Simulation summary

Crystal & Space group & Theory & N(E) within ~0.4 eV of EF [states/eV per atom] & Excess enthalpy over a mechanical mixture of P4/mmm VZn2Ga and P4/mmm VHg2Ga [meV per atom] \\
\hline
ordered VZn1.5Hg0.5Ga & Fmmm, no. 69 & DFT (LDA) & 0.503 & 32.54 \\